crystal; symmetry; case; method; density of states within about 0.4 eV of the Fermi level [states/eV per atom]
La5Ge2Te; Fmmm; neutral vacant Ge site (VGe), 32-site supercell; PBEsol; 1.203